DFT results

Within EAM (force field), the (001) facet of D0a Cu3Al (13.7 Å film) is found to have a surface formation energy of 1.4 J/m².
The (100) facet of D023 ZrAl3 (10.0 Å film) was studied in PBE (remark: doubtful: it includes the strain energy of another functional's geometry), where its surface formation energy equals 1.7 J/m².
The (0001) surface of InCu3O2 [R-3m] (13.1 Å film) was studied in PBE+U (remark: doubtful: it includes the strain energy of another functional's geometry), where its surface formation energy equals 0.2 J/m².
The (0001) facet of beta-Si3N4 (7.3 Å film) was studied in LDA (remark: doubtful: it includes the strain energy of another functional's geometry), where its surface formation energy equals 3.1 J/m². Measurements on Si3N4 (phase not stated) find a mean surface energy of 1.8 J/m² (clean powder).
The (11-20) facet of α-Zr (6.4 Å film) was studied in MACE-MPA-0 (machine-learned potential) (remark: doubtful: the cells may differ in a second way, such as a distortion that only some of them made, so their differences needn't come from the stated change), where its surface formation energy equals 1.6 J/m². In the lab, Zr (α (hcp), P63/mmc) shows a mean surface energy of 1.9 J/m².
The (100) facet of Ge1 Hg1 Se2 [Pmn21, No. 31] (7.8 Å film) was studied in PET-OMAD-S (machine-learned potential), where its surface formation energy equals 0.3 J/m².
The (11-20) surface of LiNbO3-type ZnTiO3 [R3c] (5.1 Å film) was studied in rigid-ion Morse (force field), where its surface formation energy equals 1.6 J/m².
The (111) surface of Mo3Ni [Pm-3m] (8.8 Å film) was studied in EAM (force field), where its surface formation energy equals 1.7 J/m².
Within PW91, the (10-10) facet of wurtzite CuI [P63mc, No. 186] (3.6 Å film) is found to have a surface formation energy of 0.1 J/m².
Within MACE-MPA-0 (machine-learned potential), the (11-20) facet of Ga1 O4 Sc1 Zn1 [R3m, No. 160] (8.2 Å film) is found to have a surface formation energy of 1.0 J/m².
Within PET-OMat-S (machine-learned potential), the (0001) surface of beta-Ge3N4 [P63/m] (7.8 Å film) is found to have a surface formation energy of 2.0 J/m².
The (110) facet of Co1 In2 Ni1 [P4/mmm, No. 123] (8.6 Å film) was studied in LDA, where its surface formation energy equals 1.3 J/m².
The (100) facet of Ge1 Ni1 Pt1 Si1 [Pmn21, No. 31] (5.3 Å film) was studied in SevenNet-0 (machine-learned potential), where its surface formation energy equals 1.0 J/m².
The (11-20) surface of rhombohedral CsGeCl3 [R3m] (11.6 Å film) was studied in r²SCAN, where its surface formation energy equals 0.1 J/m².
The (11-20) surface of RuRh [P-6m2] (4.0 Å film) was studied in RPBE (remark: doubtful: it includes the strain energy of another functional's geometry), where its surface formation energy equals 2.6 J/m².
The (010) facet of Co1 Fe3 Ni1 Pd1 [Amm2, No. 38] (5.5 Å film) was studied in PBEsol, where its surface formation energy equals 2.5 J/m².
The (10-11) facet of rhombohedral Bi (7.5 Å film) was studied in optB86b-vdW (remark: doubtful: it includes the strain energy of another functional's geometry), where its surface formation energy equals 0.4 J/m². As measured, Bi (phase not stated) has a mean surface energy of 0.55 J/m² (523 K).
Within PET-MAD-S 1.6 (machine-learned potential), the (100) facet of Ge1 Ir1 Pd1 [P4/nmm, No. 129] (3.9 Å film) is found to have a surface formation energy of 1.6 J/m².
The (111) facet of Ag1 Al3 [Pm-3m, No. 221] (7.0 Å film) was studied in PBE (remark: doubtful: it includes the strain energy of another functional's geometry), where its surface formation energy equals 0.6 J/m².
The (110) facet of L21 NbRu2Al (4.4 Å film) was studied in PBE, where its surface formation energy equals 2.4 J/m².
Within PBE, the (101) facet of Ni1 Zr2 [I4/mcm, No. 140] (8.0 Å film) (remark: doubtful: it includes the strain energy of another functional's geometry) is found to have a surface formation energy of 1.9 J/m².
Within PBEsol, the (111) facet of cubic Ag2O [Pn-3m, No. 224] (5.4 Å film) is found to have a surface formation energy of 0.6 J/m².
Within PET-OMAD-S (machine-learned potential), the (010) facet of Ge1 Si1 W1 [Cmmm, No. 65] (15.9 Å film) is found to have a surface formation energy of 1.9 J/m².
The (110) facet of Al1 Ta1 [P4/mmm, No. 123] (7.9 Å film) was studied in PBE (remark: doubtful: it includes the strain energy of another functional's geometry), where its surface formation energy equals 2.0 J/m².
Within CHGNet 0.3.0 (machine-learned potential), the (11-20) surface of CuPt-ordered InGaP2 [R3m] (8.0 Å film) is found to have a surface formation energy of 0.2 J/m².
The (100) facet of stishovite (SiO2) [P42/mnm, No. 136] (8.4 Å film) was studied in WC (remark: doubtful: it includes the strain energy of another functional's geometry), where its surface formation energy equals 1.4 J/m². Measurements on SiO2 (amorphous, fused silica) find a mean surface energy of 0.3 J/m² (approximate, solid-vapour).
The (001) facet of Al12 Ta1 [Im-3, No. 204] (11.5 Å film) was studied in PBEsol (remark: doubtful: it includes the strain energy of another functional's geometry), where its surface formation energy equals 1.2 J/m².
Within r²SCAN, the (010) facet of Ni1 Pd1 Si2 [Pmn21, No. 31] (5.4 Å film) is found to have a surface formation energy of 1.8 J/m².
Within PET-OMat-S (machine-learned potential), the (110) facet of zinc blende BP (16.0 Å film) is found to have a surface formation energy of 1.9 J/m².
Within PBE, the (10-10) surface of Fe2P-type Pt2Ge [P-62m] (11.9 Å film) is found to have a surface formation energy of 1.2 J/m².
Within r2SCAN+rVV10, the (11-20) facet of WC-type NbN [P-6m2, No. 187] (5.8 Å film) is found to have a surface formation energy of 3.5 J/m².
Within PBEsol, the (100) facet of ordered In0.5Al0.5N [Pna21, No. 33] (8.6 Å film) is found to have a surface formation energy of 1.8 J/m².